Computed values

r²SCAN run on Li5Nd4LuSe2S8 (space group P1), (001) surface, another cut (remark: may be polar) finished: surface energy = 0.77 J/m²
r²SCAN run on YNi2Ge2 (space group I4/mmm, #139), (001) facet, no spin finished: surface energy = 1.51 J/m²
r²SCAN run on Re2Al (space group I4/mmm, #139), (110) facet finished: surface energy = 2.83 J/m²
r²SCAN run on Re5Os3Pd4 (space group R3m, #160), (0001) facet finished: surface energy = 1.33 J/m²
r²SCAN run on CrB-type ZrPd, (110) facet finished: surface energy = 1.82 J/m²
r²SCAN run on Ni2ZnAl2 (space group P-3m1), (01-11) surface, no spin finished: surface energy = 1.74 J/m²
r²SCAN run on VZn3 (space group P4/mmm, #123), (001) facet finished: surface energy = 1.58 J/m²
r²SCAN run on Zr2Cd (space group I4/mmm, #139), (110) facet finished: surface energy = 1.64 J/m²
GGA-PBE run on cubic ReO3 (space group Pm-3m, #221), (111) facet finished: surface energy = 0.71 J/m²
r²SCAN run on CsCl-type TiZn, (110) facet finished: surface energy = 2.08 J/m²
r²SCAN run on Ta2Si (space group I4/mcm), (112) surface finished: surface energy = 2.66 J/m²
r²SCAN run on ScMgAl (space group Cmmm, #65), (111) facet finished: surface energy = 1.23 J/m²